DFT results

the Gd-Ni-Sn compound Gd₂Ni₂Sn (Immm, No. 71) was studied in r2SCAN+rVV10, where its net magnetization equals 2.91 μB/atom.
Within DFT-PBEsol, titanium vanadium carbide (Ti₅VC₅) (C2/m, No. 12) is found to have a net magnetization of 0.00 μB/atom.
Within DFT-r2SCAN, the Nd-Pt-Al compound NdPtAl₃ (I4mm, No. 107) (remark: 4f moments left out) is found to have a net magnetization of 0.00 μB/atom.
tantalum aluminum carbide (Ta₅Al₃C) (P6₃/mcm, No. 193) was studied in DFT-r2SCAN, where its net magnetization equals 0.00 μB/atom.